First-principles data

## W2SSe3 (P2/m), sheet, 1 layer
PBE+D3(BJ) results
remark: doubtful
CBM depth below vacuum: 3.37 eV